ruarsite (RuAsS) (P2_1/c) by HSE06 with spin-orbit coupling where it matters, at 300 K => density of states effective mass of holes calculated with the HSE06 hybrid functional 1.25 m_e
AgAsO3 (P-1), carriers: holes by HSE06 with spin-orbit coupling where it matters, at 300 K => density of states effective mass of holes calculated with the HSE06 hybrid functional 6.96 m_e